A sheet of AgCrP2Se6 was studied in hybrid DFT (HSE06), where its net spin moment equals 0.30 μB/atom. ordered Ru$_2$Ge$_{0.5}$Sn$_{0.5}$ [P$\bar{6}$m2] was studied in DFT (PBE), where its net spin moment equals 0.23 μB/atom. Within DFT (PBEsol), Co$_4$Cu$_3$Al$_7$ [P3m1] is found to have a net spin moment of 0.21 μB/atom. NaLuCo$_2$F$_8$ [I422] was studied in DFT (r2SCAN), where its net spin moment equals 0.00 μB/atom. Within DFT (PBE), Fe$_5$Co$_3$PtNi [Amm2] (-2% equibiaxial strain in (001)) is found to have a net spin moment of 1.86 μB/atom. Within DFT (PBE), BaMnZn$_2$ [P4/mmm] (FM ordering) is found to have a net spin moment of 0.91 μB/atom. Within DFT (PBEsol), Fe3C [Pnma] (-0.75% biaxial strain in the (100) plane) is found to have a net spin moment of 1.29 μB/atom. In experiments on unstrained Fe3C (cementite, Pnma), the saturation moment per atom is 1.2 μB (291 K, average per Fe atom at 18 C). Li4NbCu3O8 [C2/m] (+4.5% biaxial strain in the (001) plane, other dimensions held) was studied in DFT (PBEsol) (remark: doubtful), where its net spin moment equals 0.18 μB/atom.